We ran r2SCAN on a neutral Ag vacancy (site 8 of 8) in AuAg12In2Sn in P4mm (32-atom cell) and found that its average DOS within approximately ±0.4 eV of the Fermi level is 0.299 states/eV per atom.